First-principles data

crystal, system, functional, length of the shortest adsorbate-to-surface N-Mo bond [Å], largest change in d(N–H) from the free to the adsorbed molecule [Å]
NH3 adsorbed on the Mo(110)(2×1)-O surface with O in threefold hollows at 1/2 ML, "adsorbed without dissociation, 0.89/nm²", r2SCAN+rVV10, 2.30, 0.006